{"formula": "BrI₂Ti", "sg": "#40", "xc": "HSE06+D3(BJ)", "max. atomic spin moment m_s [μ_B]": 0.929}
{"formula": "AlC₂V₄Zn", "sg": "#187", "case": "+2% uniaxial strain along [1-100]", "xc": "PBEsol", "N(E) within ~0.2 eV of E_F [states/eV per atom]": 0.553, "E_strained − E_unstrained [meV per atom]": 4.359, "σ_uniaxial (tensile > 0) [GPa]": 6.015}
{"formula": "TlCrF6", "sg": "R-3", "xc": "r2SCAN", "polycrystalline shear modulus in the Voigt-Reuss-Hill approximation [GPa]": 24.22, "VRH Young's modulus [GPa]": 58.53, "C11 [GPa]": 57.06, "C12 [GPa]": 3.66, "C13 [GPa]": 31.59, "C33 [GPa]": 81.17}
{"formula": "La2Au6Al", "sg": "P-3m1", "case": "+1.6% uniaxial strain along [0001]", "xc": "PBEsol", "N(E) within ~0.2 eV of E_F [states/eV per atom]": 0.460, "σ_uniaxial (tensile > 0) [GPa]": 0.730}
{"formula": "Cr2InC", "sg": "P63/mmc", "case": "on the lattice of V2InC", "xc": "r2SCAN", "total magnetic moment per atom [μB per atom]": 1.12}
{"formula": "Hf₄S₂Se₅Te", "sg": "#156", "xc": "LDA", "N(E) within ~0.4 eV of E_F [states/eV per atom]": 0.169}
{"formula": "Re3Ru", "sg": "Imm2", "case": "-2.4% uniaxial strain along [001]", "xc": "r2SCAN", "cell volume per atom [Å3/atom]": 14.2}
{"formula": "AuCu₄Mg₃Zn", "sg": "#42", "xc": "MS1", "N(E) within ~0.2 eV of E_F [states/eV per atom]": 0.289}